DFT results

[HSE06 (relaxed in HSE06)] O vacancy in amorphous In–Zn–O with a cation ratio In:Zn of 1:1, 162-atom cell, configuration 1, Fermi energy at the conduction band edge, ½O2 reference (remark: a learned potential made the glass; not checked against measurements; corrected for the glass's own relaxation): minimum formation energy among the sites for charge +2 = 1.76 eV
[HSE06 (relaxed in HSE06)] H interstitial defect in a low-density amorphous InGaZnO4 network (4.75 g cm⁻³), 168-atom cell, configuration 4, Fermi energy at the conduction band edge, ½H2 reference (remark: a learned potential made the glass; not checked against measurements): minimum formation energy among the sites for charge +1 = -0.95 eV, minimum E_form over sites (q = -1, non-hydride structures omitted at q = -1) = -0.17 eV, ΔE_f of OH adjacent to two trapped electrons at its lowest-energy site (q = -1) = -0.60 eV